Calculated properties

crystal  space group  system  theory  result
monoclinic Ga₂O₃  -  Cuᵢ  HSE06  distance from the Cu atom to its nearest neighbour, O (charge +3) 1.83 Å; distance from the Cu atom to its nearest neighbour, O (charge +2) 1.78 Å; distance from the Cu atom to its nearest neighbour, O (charge +1) 1.80 Å
ferroelectric orthorhombic HfO₂  -  Cu_Hf  HSE06  distance from the Cu atom to its nearest neighbour, O (charge -1) 1.93 Å; displacement of the Cu atom from the lattice site (charge -1) 0.31 Å; distance from the Cu atom to its nearest neighbour, O (charge -2) 1.96 Å; displacement of the Cu atom from the lattice site (charge -2) 0.26 Å; distance from the Cu atom to its nearest neighbour, O (charge -3) 1.93 Å; displacement of the Cu atom from the lattice site (charge -3) 0.85 Å
ZrO₂  Pca2₁, No. 29  Cu_Zr  DD-RSH-CAM  distance from the Cu atom to its nearest neighbour, O (charge +4) 1.78 Å; displacement of the Cu atom from the lattice site (charge +4) 1.10 Å; distance from the Cu atom to its nearest neighbour, O (charge +3) 1.85 Å; displacement of the Cu atom from the lattice site (charge +3) 0.96 Å; distance from the Cu atom to its nearest neighbour, O (charge +1) 1.88 Å; displacement of the Cu atom from the lattice site (charge +1) 0.49 Å
α-Al₂O₃  -  Cu_Al  HSE06  distance from the Cu atom to its nearest neighbour, O (charge -2) 1.92 Å; displacement of the Cu atom from the lattice site (charge -2) 0.55 Å
ZrHfO₄  Cmmm, No. 65  Cuᵢ  r²SCAN  distance from the Cu atom to its nearest neighbour, O (charge +2) 1.86 Å
α-quartz SiO₂  -  Cu_Si  DD-RSH-CAM  distance from the Cu atom to its nearest neighbour, O (charge +1) 1.76 Å; displacement of the Cu atom from the lattice site (charge +1) 0.25 Å; distance from the Cu atom to its nearest neighbour, O (charge 0) 1.73 Å; displacement of the Cu atom from the lattice site (charge 0) 0.14 Å; distance from the Cu atom to its nearest neighbour, O (charge -1) 1.78 Å; displacement of the Cu atom from the lattice site (charge -1) 0.19 Å